Computed values

crystal, symmetry, method, mean density of states in a window of roughly ±0.2 eV centred on EF [states/eV per atom]
tetragonal Au1 Ca1 Cd3, #107, LDA, 0.472